Calculated properties

r²SCAN predicts that Sr2Pt3AuAs4 in P-4m2 has a mean density of states in a window of roughly ±0.4 eV centred on E_F of 0.368 states/eV per atom.